DFT results

| Compound | System | Theory | Remark | A$_{iso}$(⁷⁷Se) [MHz] | Anisotropic ⁷⁷Se hyperfine coupling constant b (A∥ = a + 2b) [MHz] |
|---|---|---|---|---|---|
| low quartz (silica) | point defect Se$_{\mathrm{O}}$, charge -1, spin 1/2, about C1 symmetry, nucleus: Se with 2 Si at 2.15 to 2.43 Å, part of the defect, 2.43 Å from the atom with the most spin | PBEsol on HSE06 geometries | this charge is never the stable one; the isotropic part lacks core polarization; in a test radical the isotropic part was over 25% off the all-electron value | 218 | 113 |